With r2SCAN meta-GGA, we obtain for C in an interstitial position in MgO (charge +4) a diagonal element of the isotropic on-site force-constant matrix of C of 39.8 eV/Å².